[r2SCAN+rVV10//PBE0-D3(BJ)] gas-phase reaction Al(dmap)Cl2 → Al(CH3N(CH2)CH3)Cl2 + CH3CHO, dmap: 1-dimethylamino-2-propoxide (remark: not checked against measurements): reaction enthalpy at 298 K = 275.8 kJ mol⁻¹
[r2SCAN+rVV10] β-Si3N4(0001) (NH2: 6.0 nm⁻², NH: 6.0 nm⁻²), band of the rock of CH3 bonded to N (mixed with the rock of CH3 bonded to C; the lower in wavenumber of 2 such; 5 modes per cell) at the reacting site after the step N-H* + Hf(NEtMe)4 → N-Hf(NEtMe)3* + HNEtMe, 1.5 nm² cell (remark: the product may have lower forms): proportion of the band due to the named motion = 56 %
[r2SCAN+rVV10 on rescaled r2SCAN geometries] Ru (P63/mmc, No. 194), interstitial P diffusion (remark: not checked against measurements; the small cell strains the interstitial, raising its energy; the small cell strains the saddle, raising its energy): E_m along [001] (no ZPE) = 0.93 eV, activation energy for migration parallel to [001] including r2SCAN zero-point energy = 0.92 eV
[r2SCAN] W/Cl/W sandwich with bcc (001) leads and an Cl coverage of 8.3 atoms/nm², listed from the bottom up, close-packed rows parallel (remark: this method missed its lab check; an idealized interface; the parted faces rebuild; it has moments that may be an artifact): separation energy per unit area at the weakest plane = 1.44 J/m²